First-principles data

We ran ωB97M-V//r2SCAN+rVV10 with a CCSD(T) cluster correction on the reaction Si-H* + SiMe3(NMe2) → Si-SiMe3* + HNMe2 (ligand exchange on a hydrogen-ended surface) on Si(111) terminated by one H atom per outermost Si atom (surface cell area 1.15 nm²) (remark: not checked against measurements) and found that its activation barrier from the adsorbed state is 1.51 eV, its transition-state energy relative to the separated reactants is 1.06 eV, its reverse activation energy from the adsorbed products is 1.31 eV and its ΔE‡_overall, largest rise from any state to a subsequent one, desorption step included is 1.51 eV.